Task: estimate the r2SCAN ΔSCF on r2SCAN+rVV10 geometries result for a surface Al atom (bonded to 2 F and 3 O, and to Si of the adsorbate; 0.7 Å below the adsorbate-free surface's top heavy atom) beside reacted SiH2 (turned into FH2Si (with F from the slab, on Al)) on α-Al2O3 with a fluorinated (0001) facet carrying bridging fluorine at an areal density of 15.3 nm⁻² (coverage 0.73 per nm²) (remark: its lab check passed, but had no case like this; other products may be lower).
Answer: ΔEB(Al 2p3/2) relative to the substrate line -0.42 eV, Al 2p3/2 CLS in the initial-state approximation, relative to the substrate peak -0.23 eV and ΔBE_final(Al 2p3/2) vs. substrate peak -0.19 eV